First-principles data

Crystal	Space group	Case	Functional	Result
Sc6Lu2CN	Fm-3m	-	PET-OMat-S (machine-learned potential)	E_form -0.3 eV per atom
Ti2Nb2Co5Ni	P4/mmm, #123	+1.5% uniaxial strain along [110], other dimensions held	DFT-PBE	nearest-neighbor distance averaged over all atoms 2.558 Å; minimum first-shell distance around Nb 2.539 Å; longest Nb–neighbour distance in the first coordination sphere 2.709 Å
ordered In0.25Ga0.75As0.5Sb0.5	Pm, #6	-2% biaxial strain in the (001) plane	DFT-PBE	unit-cell parameter a 7.342 Å; lattice parameter b 4.219 Å; lattice parameter c 7.555 Å; density ρ 5.383 g/cm^3; nearest-neighbor distance averaged over all atoms 2.571 Å; minimum first-shell distance around Ga 2.534 Å
PtRuNi2Si4	Pm, #6	-	vdW-DF2	average volume per atom 15 Å3/atom